Simulation summary

[rev-vdW-DF2//r²SCAN+rVV10] W (110), bare, reaction ZrCp(NMe2)3 → C11H22N3Zr* + H* (by C-H scission; ZrCp(NMe2)3 = (cyclopentadienyl)tris(dimethylamido)zirconium) at a full inhibitor layer of (dimethylamino)trimethylsilane (bound by SiMe3(NMe2) → SiC5H14N* + ½ H2; 2.0 per nm²), less one molecule per cell,, 1.48 nm² supercell (remark: not checked against measurements; an unconfirmed saddle): apparent barrier (transition state vs. separated reactants) = -1.35 eV, surface reaction barrier starting from the adsorbed state = 0.43 eV, shift of the transition-state energy by the inhibitor, inhibited less uninhibited surface, each at its best site = 1.61 eV